Calculated properties

formula	symmetry	system	functional	remark	result
asymmetric 52.2° grain boundary (5 -11 3)/(-5 -9 7) (Σ31) in fluorite NiSi2	-	-	PBEsol + Landauer transport	the same calculation in r2SCAN missed its lab check on pure metals' clean boundaries; may not be converged	specific resistance 3.15 fΩ m²; mean electron reflection probability (incident from the (5 -11 3) grain) 64.7 %; mean electron reflection probability (incident from the (-5 -9 7) grain) 66.1 %; Landauer conductance per area 0.2076 ×10¹⁵ S/m²
a-Si3N4 with 4.3 NH2/nm² and 4.3 NH/nm²	-	reaction N-H* + MoCp2H2 → N-MoH2(C5H5)* + CpH (MoCp2H2 = bis(cyclopentadienyl)dihydridomolybdenum) at a full inhibitor layer of acetylacetone (enol) (bound by Hacac + NH2* → C5H7O2* + NH3; 3.4 per nm²), lateral cell area 1.16 nm², under 10 Pa of gas	transition-state theory on r2SCAN+rVV10	not checked against measurements; a structure isn't fully relaxed; from a constrained structure, not a true saddle; its edge-sharing tetrahedra may be unusually reactive; one patch of a glass that a learned potential made; the final products' energy is unknown; the slab has a lower form; with estimated vibrations	log10 of the net rate per site in s⁻¹, ignoring competing reactions (150 °C) -86.5; log10 of the net rate per site in s⁻¹, ignoring competing reactions (250 °C) -70.3; log10 of the net rate per site in s⁻¹, ignoring competing reactions (350 °C) -59.2
InGaZnO4 in the amorphous state	-	O atom (bonded to 2 Ga and 2 Zn; 3.40 Å from the defect) at interstitial H (charge -1; as a hydroxyl; nearest metals Zn at 2.4 Å, Ga at 2.6 Å, In at 2.6 Å, In at 2.9 Å and Zn at 3.2 Å)	DFT-r2SCAN	such values missed their lab check; a learned potential made the glass; it may ionize in a larger cell; metals trap two of the electrons, and in HSE06 such forms are almost never as stable as charge +1; includes a lasting rearrangement of the glass	quadrupole coupling C_Q of ¹⁷O 2.01 MHz; field-gradient asymmetry η 0.53
amorphous In-Ga-Zn oxide (In:Ga:Zn = 2:2:1)	-	Ga atom (bonded to 4 O at 1.84 to 1.86 Å), defect-free, quenched sample 8	HSE06 on r2SCAN geometries	such values missed their lab check; a learned potential made the glass	quadrupole coupling C_Q of ⁷¹Ga 14.2 MHz
an adlayer of atomic Br on Si-terminated hexagonal MoSi2(10-11)	-	1.07 nm² cell	rev-vdW-DF2	not checked against measurements	mean formation energy per adsorbate (0.9 per nm², against Br2(g)) -1.89 eV; mean formation energy per adsorbate (2.8 per nm², against Br2(g)) -1.74 eV; mean formation energy per adsorbate (3.7 per nm², against Br2(g)) -1.70 eV
single interstitial Mo atom in a-Ti38B25N37	-	relaxation started from the biggest holes in the network, averaged over sites	DFT-r2SCAN	not checked against measurements; a learned potential made the glass; the glass settled further at some sites	solution energy (against bulk Mo) 0.38 eV
amorphous multicomponent oxide with In, Ga and Zn cations in a mole ratio of 1:1:4	-	In atom (bonded to 5 O at 2.12 to 2.37 Å), defect-free quenched configuration #3	DFT-r2SCAN	such values missed their lab check, which had only other elements; a learned potential made the glass	quadrupole coupling C_Q of ¹¹⁵In -196 MHz; field-gradient asymmetry η 0.49
electron-attachment-induced cleavage of vapor-phase GaOBr into neutral GaBr and the atomic oxygen anion	-	-	r2SCAN-D4//ωB97X-D3(BJ)	not checked against measurements	thermochemical threshold energy at 0 K 1.81 eV
gas-phase reaction Hf(OMe)4(NMe3) → Hf(OMe)4 + NMe3	-	-	a collision-limit estimate on CCSD(T)//PBE0-D3(BJ)	not checked against measurements	log10 of an upper bound on the high-pressure rate constant in s⁻¹ (200 °C) 9.8; log10 of an upper bound on the high-pressure rate constant in s⁻¹ (300 °C) 11.3; log10 of an upper bound on the high-pressure rate constant in s⁻¹ (400 °C) 12.3
wurtzite-structure AlN with 8.33% of its cation sites occupied by Y	-	(0001) film, εxx = εyy = +3%, single SQS cell (Al44Y4N48)	DFT-PBEsol	not checked against measurements	static permittivity perpendicular to c (at fixed strain) 9.57; static permittivity along c (at fixed strain) 11.99
orthorhombic ZrSi2	Cmcm, No. 63	Si-rich by 0.2 at.%	PBEsol + dilute-defect thermodynamics	the same calculation in r2SCAN missed its lab check on diffusion in compounds; a lower path may exist	effective activation energy at 300 °C of diffusion by the Zr vacancy, formation plus migration (along a) 5.19 eV; effective activation energy at 300 °C of diffusion by the Si antisite-vacancy pair, formation plus migration (along a) 3.15 eV; effective activation energy at 300 °C of diffusion by the Zr antisite-vacancy pair, formation plus migration (along a) 8.94 eV; effective activation energy at 300 °C of diffusion by the divacancy, formation plus migration (along a) 4.32 eV; effective activation energy at 300 °C of diffusion by the Zr interstitial, formation plus migration (along a) 7.97 eV
gas-phase reaction Ru(EtCp)(dmpd) + Si(OH)4 → Ru(OSi(OH)3)(EtCp) + Hdmpd	-	second reactant: a molecular model of a silanol, in a model with no Si-H; surface modeled: silica; Hdmpd: 2,4-dimethyl-1,3-pentadiene, dmpd: 2,4-dimethylpentadienyl	ωB97M-V//ωB97X-D3(BJ)	-	Eckart tunneling factor at the highest transition state (100 °C) 1; Eckart tunneling factor at the highest transition state (200 °C) 1; Eckart tunneling factor at the highest transition state (300 °C) 1; Eckart tunneling factor at the highest transition state (400 °C) 1
WF2 on tetragonal WSi2(112) with Si termination	-	-	RPBE//rev-vdW-DF2	the same calculation in rev-vdW-DF2 missed its lab check; some starts fell apart, so it may be short-lived	formation energy (against W(s), HF(g) and H2(g)) -1.03 eV
amorphous In-Ga-Zn oxide (In:Ga:Zn = 4:2:3)	-	O atom (bonded to 1 In and 1 Ga; to 1 In, 1 Ga and 1 Zn without the defect; 2.29 Å from the defect) at an O vacancy (charge +2; the missing O was bonded to 2 In, 1 Ga and 1 Zn; nearest metals In at 2.0 Å, Zn at 2.3 Å, Ga at 2.3 Å, In at 2.7 Å and In at 3.4 Å)	DFT-r2SCAN	such values missed their lab check; a learned potential made the glass; the structure isn't a minimum in HSE06	quadrupole coupling C_Q of ¹⁷O 5.99 MHz; field-gradient asymmetry η 0.74
tetragonal perovskite BaTiO3	-	interstitial H atom (H_{i})	DD-RSH-CAM	the perfect host is probably unstable at 0 K; a lower state may be missing; this method missed its lab check on levels	zero phonon line (hole capture at charge 0) 3.65 eV; relaxation energy (hole capture at charge 0) 0.92 eV; mean phonon energy (hole capture at charge 0) 86 meV; lower bound on the Huang Rhys factor (hole capture at charge 0) 10.7; classical barrier to nonradiative capture (hole capture at charge 0) 2.04 eV; emission peak if radiative (hole capture at charge 0) 2.74 eV
orthorhombic Ti6Ge5	Ibam, No. 72	r²SCAN meta-GGA geometry, axes labelled b, a, c from longest to shortest	PBEsol + Boltzmann transport with a constant mean free path	the same calculation in r2SCAN missed its lab check; the mean Hall coefficient's sign depends on the scattering that is assumed; so anisotropic that a polycrystal's value can lie far from the mean	ordinary weak-field Hall coefficient at 295 K (negative if electron-like) (field along a) 2.79 ×10⁻¹⁰ m³/C; ordinary weak-field Hall coefficient at 295 K (negative if electron-like) (field along b) -1.32 ×10⁻¹⁰ m³/C; ordinary weak-field Hall coefficient at 295 K (negative if electron-like) (field along c) -3.99 ×10⁻¹⁰ m³/C; ordinary weak-field Hall coefficient at 295 K (negative if electron-like) (averaged over directions) -0.841 ×10⁻¹⁰ m³/C
the gas-phase dissociative ionization e⁻ + RhClBr2 → RhClBr + Br⁺ + 2 e⁻	-	-	ωB97M-V//ωB97X-D3(BJ)	not checked against measurements; a ground state's spin is unsure	thermochemical threshold energy at 0 K 13.21 eV
single ruthenium adatom on Mo(110) whose surface layer is a quarter Pd	-	-	transition-state theory on PBEsol with r2SCAN+rVV10's prefactor	not checked against measurements; the added element's arrangement is assumed; the prefactor is assumed, and may be tenfold off	rate per path of exchange with a surface atom (25 °C) 0.0017 s⁻¹; rate per path of exchange with a surface atom (100 °C) 1.8 s⁻¹; rate per path of exchange with a surface atom (250 °C) 5000 s⁻¹; rate per path of exchange with a surface atom (400 °C) 410000 s⁻¹
TiO2 (anatase, 12 f.u.) with 2 of the Ti sites occupied by La and 1 of the O sites vacant	-	most stable of the configurations tested, unstressed P1 structure, axes as in ideal anatase with a ≤ b, single-domain constant-strain values at 0 K	r2SCAN+rVV10 with PBEsol's Born charges and ε∞	this method missed its lab check; the anatase cell is partly reconstructed	mean static permittivity 26.7; static permittivity along a 30.0; static permittivity along b 27.6; static permittivity along c 22.5
aqueous C3H7NO3	-	singlet, protonated at alcohol O and amine N; ligand, in any protonation state: L-serinate	ωB97M-V/SMD//B3LYP-D4 with no outer waters	-	HOMO energy -9.999 eV; LUMO energy (may be a diffuse state) 0.937 eV; continuum solvation energy -175.7 kJ/mol; dipole moment 13.22 D
aqueous half-reaction [CuBr(H2O)4]⁺ + e⁻ ⇌ [CuBr(H2O)3] + H2O	-	-	ωB97M-V/SMD//B3LYP-D4 with no outer waters and a literature proton hydration energy	this method missed its lab check; the method's mean absolute error on like measurements is 0.49 V	standard reduction potential vs SHE 0.78 V
dissociation of adsorbed MoO2(NH2)Cl2 into adsorbed MoO2(NH2)Cl and Cl on Mo/N-terminated β-Mo2N(001)	-	-	optB88-vdW//rev-vdW-DF2	the same calculation in rev-vdW-DF2 missed its lab check	activation barrier from the adsorbed reactant 0.08 eV
the aqueous cleavage of the Si-O bond of Si(NH2)2(OH)-OSiH3 (a cluster model of silicon oxynitride) by HF with H3O⁺	-	3 further explicit waters, etchant at 1 mol/L, its parts already together, associative path	r2SCAN-D4/SMD//B3LYP-D4	this method missed its lab check	Gibbs energy of the reactant complex relative to the separated reactants (25 °C) -25.8 kJ/mol; Gibbs energy of the first transition state relative to the separated reactants (Si-F forms and 2 H transfers, 25 °C) -13.8 kJ/mol; Gibbs energy of the first intermediate relative to the separated reactants (adduct, 25 °C) -71.4 kJ/mol; Gibbs energy of the second transition state relative to the separated reactants (2 H transfers, 25 °C) -68.6 kJ/mol; Gibbs energy of the second intermediate relative to the separated reactants (adduct, 25 °C) -107.1 kJ/mol; Gibbs energy of the third transition state relative to the separated reactants (Si-O forms, 25 °C) -81.4 kJ/mol
one Al atom on a substrate-free 1T-PtS2 single layer with an isolated S vacancy in the upper atomic plane of S	-	-	HSE06+rVV10 on r2SCAN+rVV10 geometries	not checked against measurements; may not be converged; assumes that the spin changes freely	barrier to pass through the sheet from where it lands (from above) 2.46 eV; barrier to pass through the sheet from where it lands (from below) 0.59 eV
bare W(110)	-	inhibitor layer of (dimethylamino)trimethylsilane (bound by SiMe3(NMe2) → SiC5H14N* + ½ H2), 1.48 nm² cell	r2SCAN+rVV10	this method missed its lab check on layers' densities and losses	saturation coverage (until sites run out or further molecules gain over 1.2 eV less than the first) 2.0 molecules per nm²
the gas-phase reaction MoO2Br2 + Si(OH)(NH2)3 → MoO2(OSi(NH2)3)Br + HBr	-	second reactant: a molecular model of a silanol on nitride; surface modeled: silicon nitride	r2SCAN-D4//ωB97X-D3(BJ)	not checked against measurements; the new group bends back onto the metal, which a surface may not allow	reaction enthalpy at 298 K -8.6 kJ/mol
amorphous TiO2 with 4.1×10¹⁴ OH/cm²	-	reaction [C4H9S]* + Hf(NMe2)4 → NMe2* + [C4H9S]Hf(NMe2)3 (Hf(NMe2)4 = tetrakis(dimethylamido)hafnium) at a full inhibitor layer of butanethiol (bound by BuSH + OH* → C4H9S* + H2O; 2.7 per nm²), less one molecule per cell,, lateral cell area 1.46 nm², under 10 Pa of gas	transition-state theory on rev-vdW-DF2//r2SCAN+rVV10	not checked against measurements; no saddle was found; one patch of a glass that a learned potential made; the adsorbed product is only the whole precursor, with a bridging ligand; the products lie above the transition state; with estimated vibrations	log10 of the net rate per site in s⁻¹, ignoring competing reactions (150 °C) 3.6; log10 of the net rate per site in s⁻¹, ignoring competing reactions (250 °C) 3.7; log10 of the net rate per site in s⁻¹, ignoring competing reactions (350 °C) 3.6
gas-phase reaction SeH(SMe) → Se + MeSH	-	-	ωB97M(2)//PBE0-D3(BJ)	not checked against measurements	reaction enthalpy at 298 K 185.3 kJ/mol
single interstitial Bi atom in a-SiO2	-	q = 0, ensemble mean over amorphous models, lowest-energy site in each	r2SCAN+rVV10 on r2SCAN geometries	not checked against measurements; a learned potential made the glass	solution energy (against bulk Bi) 2.20 eV; solution energy (against a free Bi atom) -0.35 eV
CH3NH2/PtSi(011), Si-terminated, axes b < a < c	-	-	rev-vdW-DF2	-	zero-point energy change on adsorption 0.1 eV; net Bader charge on the adsorbate 0.02 e; work function change on adsorption (one adsorbate per 1.58 nm²) -0.87 eV; highest harmonic wavenumber of the adsorbate 3341 cm-1
aqueous C10H18N2O8²⁺	-	singlet, protonated at amine N ×2 and carboxyl O ×4; ligand, in any protonation state: ethylenediaminetetraacetate	B3LYP-D4/C-PCM with no outer waters	-	O-H bond length of the most positive H 0.978 Å; zero-point energy 819.3 kJ/mol
TiSi2	Fddd	Pt on Si's site, with a the shortest axis and c the longest	r2SCAN + defect scattering theory	not checked against measurements	residual resistivity in the dilute limit (averaged over directions) 32.9 μΩ cm per at.%; residual resistivity in the dilute limit (along a) 29.5 μΩ cm per at.%; residual resistivity in the dilute limit (along b) 31.5 μΩ cm per at.%; residual resistivity in the dilute limit (along c) 37.7 μΩ cm per at.%